formula & space group & case & theory & net spin moment of the cell [μB] & largest spin moment on one atom [μB] \\
\hline
ordered SnS$_{1.5}$Se$_{0.5}$ & P3m1, no. 156 & As$_{\mathrm{S}}$ center (site 4 of 6), 1 out of 18 & DFT (LDA) & 0.999 & 0.499 \\